Within r2SCAN+rVV10, the etch step (*O)2SiF2 + FNO(g) → (*O)SiF3 + *ONO (FNO breaking the Si-O back bond; once the site has reacted with 1 HF) on (101) surface of α-cristobalite SiO2 with a single-silanol density of 4.9 nm⁻² (periodic slab with a lateral area of 1.63 nm²) is found to have an interatomic distance between the newly bonded Si and F atoms in the product of 1.56 Å and an interatomic distance between the newly bonded O and N atoms in the product of 1.66 Å.